Simulation summary

compound, system, functional, remark, desorption energy of the volatile etch product [eV]
CoCl2(10-14), "reaction Co(CH3CN)2* + 2 Cl* → Co vacancy + CoCl2(CH3CN)2(g) at a top Co atom (originally bonded to 5 Cl), 1.49 nm² cell", RPBE//r2SCAN+rVV10, not checked against measurements, -0.22
AlF3/α-AlF3(01-12) with one AlF3 unit added, "reaction Al(hfac)* + 2 F* → AlF2(hfac)(g) at the added Al atom (originally bonded to 5 F), 1.92 nm² supercell", r2SCAN+rVV10, not checked against measurements; a state may be metastable, 3.22
NiCl2(10-14), "reaction Ni(acac)* + Cl* → Ni vacancy + NiCl(acac)(g) at a top Ni atom (originally bonded to 5 Cl), 1.44 nm² cell", r2SCAN+rVV10, not checked against measurements, 2.94
CuI(110), "reaction Cu(py)* + I* → Cu vacancy + CuI(py)(g) (py = pyridine) at a top Cu atom (originally bonded to 3 I), 1.52 nm² cell", HSE06-D3(BJ)//r2SCAN+rVV10, not checked against measurements; includes a rearrangement of the surface; the vacancy's form may be peculiar to r2SCAN+rVV10, 3.59
amorphous HfF4, "reaction HfH3* + F* → Hf vacancy + HfH3F(g) at a top Hf atom (originally bonded to 6 F), 1.39 nm² supercell", RPBE//r2SCAN+rVV10, not checked against measurements; includes a rearrangement of the surface; one site of one small amorphous model, 2.36
SnF4(001) facet, "reaction SnCl2* + 2 F* → Sn vacancy + SnF2Cl2(g) at a top Sn atom (originally bonded to 6 F), 1.65 nm² supercell", rev-vdW-DF2//r2SCAN+rVV10, not checked against measurements; a state may be metastable, 2.49
Cl-terminated m-HfO2(-111) (9.2 Cl nm⁻²), "reaction HfI* + 3 Cl* → Hf vacancy + HfCl3I(g) at a top Hf atom (originally bonded to 4 O and 3 Cl), 1.31 nm² supercell", ωB97M-V//r2SCAN+rVV10, not checked against measurements; includes the strain of a crowded layer; may include a rearrangement of the surface, 1.75
adsorbate-free CoO(100), "reaction Co(HCOO)2* + 2 H* (on O) → Co vacancy holding 2 H + Co(HCOO)2(g) at a top Co atom (originally bonded to 5 O), 1.42 nm² supercell", r2SCAN+rVV10, not checked against measurements; a structure isn't fully relaxed, 3.49
fluorine-passivated α-Al2O3(0001) with 15.3 fluorine atoms per nm², "reaction Al(OH)3* → Al vacancy + Al(OH)3(g) at a top Al atom (originally bonded to 3 O and 3 F), 1.37 nm² supercell", HSE06-D3(BJ)//r2SCAN+rVV10, not checked against measurements, 5.26
bare bixbyite In2O3(111), "reaction InCl3(PMe3)2* + 3 H* (on O) → In vacancy holding 3 H + InCl3(PMe3)2(g) at a top In atom (originally bonded to 5 O), 1.78 nm² cell", ωB97M-V//r2SCAN+rVV10, not checked against measurements; a state may be metastable, 2.83
ZrF4(-111) in the β phase, "reaction ZrBr* + 3 F* → Zr vacancy + ZrF3Br(g) at a top Zr atom (originally bonded to 6 F), 1.80 nm² supercell", rev-vdW-DF2//r2SCAN+rVV10, not checked against measurements, 1.96
fluorinated monoclinic HfO2(-111) surface at a F coverage of 18.3 nm⁻², "reaction Hf(hfac)4* → Hf vacancy + Hf(hfac)4(g) at a top Hf atom (originally bonded to already come out onto the surface, 6.3 Å from its site, and has 6 F), restructured surface, 1.31 nm² supercell", HSE06-D3(BJ)//r2SCAN+rVV10, "not checked against measurements; crowded by its periodic images; the surface has many rebuilt forms, and lower ones may exist; the surface is metastable, as it has a lower form", 2.37
"fluorinated β-Ga2O3(010), with 11.6 F per nm²", "reaction Ga(NH3)2* + 3 F* → Ga vacancy + GaF3(NH3)2(g) at a top Ga atom (originally bonded to 3 F and 2 O), 1.37 nm² cell", RPBE//r2SCAN+rVV10, "not checked against measurements; a state may be metastable; the surface is metastable, as it has a lower form", 1.41
CuCl2(001) facet, "reaction Cu(py)2* + 2 Cl* → Cu vacancy + CuCl2(py)2(g) (py = pyridine) at a top Cu atom (originally bonded to 4 Cl), 1.67 nm² supercell", r2SCAN+rVV10, not checked against measurements; a lower magnetic state may exist; a state may be metastable, 2.30
(01-12) GaF3 at the fivefold site, "reaction Ga(HCOO)2* + F* → Ga vacancy + GaF(HCOO)2(g) at a top Ga atom (originally bonded to 5 F), 2.01 nm² supercell", r2SCAN+rVV10, not checked against measurements; a state may be metastable, 5.67
LaF3(0001) facet, "reaction LaH* + 2 F* → La vacancy + LaHF2(g) at a top La atom (originally bonded to 9 F), 1.33 nm² supercell", RPBE//r2SCAN+rVV10, not checked against measurements, 3.64
(100) facet of δ-ZnCl2, "reaction Zn(C2H5)2* → Zn vacancy + Zn(C2H5)2(g) at a top Zn atom (originally bonded to 4 Cl), 1.82 nm² supercell", r2SCAN+rVV10, not checked against measurements; a state may be metastable, 1.49
HfF4(100) with one added HfF4 unit, "reaction Hf(acac)2* + 2 F* → HfF2(acac)2(g) at the added Hf atom (originally bonded to 6 F), 1.52 nm² cell", rev-vdW-DF2//r2SCAN+rVV10, not checked against measurements, 2.38
(111) surface of copper with one adatom, "reaction CuCl2(PMe3)2* → CuCl2(PMe3)2(g) at the added Cu atom (originally bonded to 3 Cu), 1.37 nm² supercell", r2SCAN+rVV10, not checked against measurements; a state may be metastable, 2.94
adsorbate-free NiO(100), "reaction Ni(OCH3)2* + 2 H* (on O) → Ni vacancy holding 2 H + Ni(OCH3)2(g) at a top Ni atom (originally bonded to 5 O), 1.38 nm² supercell", rev-vdW-DF2//r2SCAN+rVV10, not checked against measurements; another spin state is close in energy, 2.22
unmodified (10-10) surface of B4-type (wurtzite) ZnO, "reaction Zn(acnac)2* + 2 H* (on O) → Zn vacancy holding 2 H + Zn(acnac)2(g) (acnac = 4-iminopent-2-en-2-olate) at a top Zn atom (originally bonded to 3 O), 1.34 nm² supercell", HSE06-D3(BJ)//r2SCAN+rVV10, not checked against measurements; a state may be metastable; crowded by its periodic images, 3.39
YF3(010), "reaction Y(CH3)2* + F* → Y vacancy + YF(CH3)2(g) at a top Y atom (originally bonded to 8 F), 1.66 nm² cell", rev-vdW-DF2//r2SCAN+rVV10, not checked against measurements, 5.18
ScF3(100) at its fivefold site, "reaction Sc(CO)* + 3 F* → Sc vacancy + ScF3(CO)(g) at a top Sc atom (originally bonded to 5 F), 1.62 nm² cell", HSE06-D3(BJ)//r2SCAN+rVV10, not checked against measurements; the vacancy's form may be peculiar to r2SCAN+rVV10, 5.89
Ru(0001) with an adatom, "reaction Ru(HCOO)* → Ru(HCOO)(g) at the added Ru atom (originally bonded to 3 Ru), 1.57 nm² cell", r2SCAN+rVV10, not checked against measurements; its electronic state is in doubt, 5.45
amorphous AlOF, "reaction Al(PMe3)* + 3 F* → Al vacancy + AlF3(PMe3)(g) at a top Al atom (originally bonded to 4 F and 2 O), restructured surface, 1.39 nm² supercell", r2SCAN+rVV10, not checked against measurements; a state may be metastable; one site of one small amorphous model, 4.91
LiF(100) facet, "reaction Li* + F* → Li vacancy + LiF(g) at a top Li atom (originally bonded to 5 F), 1.18 nm² supercell", HSE06-D3(BJ)//r2SCAN+rVV10, not checked against measurements, 4.22
InF3(01-12), "reaction In(CH3)2* + F* → In vacancy + InF(CH3)2(g) at a top In atom (originally bonded to 6 F), 1.17 nm² cell", ωB97M-V//r2SCAN+rVV10, not checked against measurements; a state may be metastable, 2.71